DFT results

When a Ga atom (bonded to 5 O at 1.84 to 2.13 Å) in amorphous In-Ga-Zn-O (In:Ga:Zn = 3:2:1) (defect-free, quenched sample 3) is calculated with r²SCAN (remark: such values missed their lab check; a learned potential made the glass), the quadrupole coupling C_Q of ⁷¹Ga is -25.4 MHz and the field-gradient asymmetry η is 0.28.
We ran LAK on r2SCAN geometries on a Ga atom (bonded to 4 O; 3.71 Å from the defect) at an O vacancy (charge 0; the missing O was bonded to 3 Ga and 1 Zn; nearest metals Ga at 1.6 Å, Ga at 1.8 Å, Ga at 2.1 Å, Zn at 2.7 Å and Ga at 3.5 Å) in amorphous ternary oxide containing gallium and zinc in a mole ratio of 5 to 1 (remark: such values missed their lab check; a learned potential made the glass) and found that its quadrupole coupling C_Q of ⁷¹Ga is -32.0 MHz.
We ran r²SCAN on a Ga atom (bonded to 5 O; 3.34 Å from the defect) at interstitial H (charge -1; as a hydroxyl; nearest metals Zn at 2.2 Å, In at 2.4 Å, In at 2.6 Å, In at 2.8 Å and Ga at 3.3 Å) in amorphous In-Ga-Zn-O (In:Ga:Zn = 2:3:1) (remark: such values missed their lab check; a learned potential made the glass; metals trap two of the electrons, and in HSE06 such forms are almost never as stable as charge +1) and found that its quadrupole coupling C_Q of ⁷¹Ga is -16.9 MHz and its field-gradient asymmetry η is 0.88.
We ran r²SCAN on a Ga atom (bonded to 4 O; 2.69 Å from the defect) at interstitial H (charge -1; as a hydroxyl; nearest metals Ga at 2.3 Å, Ga at 2.4 Å, Ga at 2.6 Å, Ga at 2.7 Å and Ga at 2.8 Å) in amorphous In-Ga-Zn-O (In:Ga:Zn = 1:4:1) (remark: such values missed their lab check; a learned potential made the glass; metals trap two of the electrons, and in HSE06 such forms are almost never as stable as charge +1; includes a lasting rearrangement of the glass) and found that its quadrupole coupling C_Q of ⁷¹Ga is 18.6 MHz and its field-gradient asymmetry η is 0.43.
We ran r²SCAN on a Ga atom (bonded to 4 O; 2.37 Å from the defect) at interstitial H (charge -1; as a hydroxyl; nearest metals Ga at 2.4 Å, Zn at 2.4 Å, Zn at 2.8 Å, Zn at 3.0 Å and Zn at 3.1 Å) in amorphous ternary oxide containing gallium and zinc in a mole ratio of 1 to 5 (remark: such values missed their lab check; a learned potential made the glass; metals trap two of the electrons, and in HSE06 such forms are almost never as stable as charge +1; includes a lasting rearrangement of the glass) and found that its quadrupole coupling C_Q of ⁷¹Ga is -5.6 MHz and its field-gradient asymmetry η is 0.83.
We ran r²SCAN on a Ga atom (bonded to 5 O; 3.98 Å from the defect) at interstitial H (charge -1; as H on metal; nearest metals Ga at 1.7 Å, In at 1.8 Å, Ga at 2.3 Å, In at 2.8 Å and Ga at 3.6 Å) in amorphous ternary oxide containing indium and gallium in a mole ratio of 1 to 5 (remark: such values missed their lab check; a learned potential made the glass; usually not the lowest form at this charge) and found that its quadrupole coupling C_Q of ⁷¹Ga is -15.2 MHz and its field-gradient asymmetry η is 0.87.
We ran LAK on r2SCAN geometries on a Ga atom (with a share of the trapped electrons; neighbours O at 1.90, 1.91 and 1.95 Å; nearest metal In at 2.69 Å; 1.46 Å from the defect) at an O vacancy holding one H (charge -1; as H on metal; the missing O was bonded to 1 In and 2 Ga; nearest metals Ga at 1.5 Å, In at 1.6 Å, Ga at 2.3 Å, Ga at 3.3 Å and In at 3.4 Å) in amorphous ternary oxide containing indium and gallium in a mole ratio of 1 to 2 (remark: such values missed their lab check; a learned potential made the glass; metals trap two of the electrons, and in HSE06 such forms are almost never as stable as charge +1) and found that its quadrupole coupling C_Q of ⁷¹Ga is -20.4 MHz and its field-gradient asymmetry η is 0.72.
We ran r²SCAN on a Ga atom (bonded to 5 O; to 4 O without the defect; 3.22 Å from the defect) at interstitial H (charge -1; as a hydroxyl; nearest metals Ga at 2.4 Å, Ga at 2.6 Å, Zn at 2.7 Å, Ga at 2.8 Å and Ga at 2.8 Å) in amorphous ternary oxide containing gallium and zinc in a mole ratio of 1 to 1 (remark: such values missed their lab check; a learned potential made the glass; metals trap two of the electrons; the sign means little, as η is near 1) and found that its quadrupole coupling C_Q of ⁷¹Ga is 17.0 MHz and its field-gradient asymmetry η is 0.94.
We ran HSE06 on r2SCAN geometries on a Ga atom (bonded to 4 O at 1.82 to 1.86 Å) (the 2nd highest in coupling of 4 such) in amorphous ternary oxide containing gallium and zinc in a mole ratio of 2 to 1 (defect-free, quenched sample 8) (remark: such values missed their lab check; a learned potential made the glass) and found that its quadrupole coupling C_Q of ⁷¹Ga is 13.0 MHz.
We ran HSE06 on r2SCAN geometries on a Ga atom (bonded to 4 O; to 5 O without the defect; 2.32 Å from the defect) at an O vacancy (charge +2; the missing O was bonded to 2 In, 1 Ga and 1 Zn; nearest metals Zn at 2.3 Å, Ga at 2.3 Å, In at 2.4 Å, In at 2.4 Å and Zn at 3.7 Å) in a-InGaZnO₄ cooled at a rate of 3 × 10¹² K/s (remark: such values missed their lab check; a learned potential made the glass) and found that its quadrupole coupling C_Q of ⁷¹Ga is 28.1 MHz.
We ran HSE06 on r2SCAN geometries on a Ga atom (bonded to 4 O and 1 H; to 4 O without the defect; 1.77 Å from the defect) at interstitial H (charge -1; as H on metal; nearest metals Ga at 1.6 Å, Ga at 1.8 Å, Ga at 2.8 Å, In at 3.0 Å and Ga at 3.2 Å) in amorphous In-Ga-Zn-O (In:Ga:Zn = 1:2:1) (remark: such values missed their lab check; a learned potential made the glass; usually not the lowest form at this charge) and found that its quadrupole coupling C_Q of ⁷¹Ga is -18.9 MHz.
When a Ga atom (bonded to 4 O; 3.09 Å from the defect) at interstitial H (charge +1; as a hydroxyl; nearest metals Ga at 2.5 Å, Ga at 2.5 Å, Ga at 2.6 Å, Ga at 2.8 Å and Ga at 2.8 Å) in amorphous Ga2O3 is calculated with r²SCAN (remark: such values missed their lab check; a learned potential made the glass), the quadrupole coupling C_Q of ⁷¹Ga is 6.7 MHz and the field-gradient asymmetry η is 0.49.
When a Ga atom (bonded to 4 O; 3.33 Å from the defect) at an O vacancy holding one H (charge -1; as H on metal; the missing O was bonded to 2 Ga and 1 Zn; nearest metals Ga at 1.5 Å, Ga at 1.7 Å, Zn at 2.3 Å, Ga at 3.2 Å and Ga at 3.3 Å) in amorphous In-Ga-Zn-O (In:Ga:Zn = 1:3:2) is calculated with LAK on r2SCAN geometries (remark: such values missed their lab check; a learned potential made the glass; metals trap two of the electrons, and in HSE06 such forms are almost never as stable as charge +1), the quadrupole coupling C_Q of ⁷¹Ga is -7.6 MHz.
We ran HSE06 on r2SCAN geometries on a Ga atom (bonded to 4 O at 1.79 to 1.89 Å) in amorphous In-Ga-Zn oxide (In:Ga:Zn = 1:3:6) (defect-free, quenched sample 5) (remark: such values missed their lab check; a learned potential made the glass; the sign means little, as η is near 1) and found that its quadrupole coupling C_Q of ⁷¹Ga is -21.3 MHz.
When a Ga atom (bonded to 5 O; 3.12 Å from the defect) at an O vacancy holding one H (charge -1; as H on metal; the missing O was bonded to 1 In and 2 Ga; nearest metals Ga at 1.7 Å, Ga at 1.9 Å, In at 1.9 Å, In at 3.2 Å and In at 3.3 Å) in amorphous In-Ga oxide (In:Ga = 2:1) is calculated with r²SCAN (remark: such values missed their lab check; a learned potential made the glass; it may ionize in a larger cell; metals trap two of the electrons, and in HSE06 such forms are almost never as stable as charge +1), the quadrupole coupling C_Q of ⁷¹Ga is 10.9 MHz and the field-gradient asymmetry η is 0.77.